Calculated properties

RaSr2S3 [P-3m1], neutral Sr_Ra defect, 24-atom simulation cell; DSH; calculated max. energy gap near EF 4.177 eV; calculated E_LUMO − E_HOMO 4.177 eV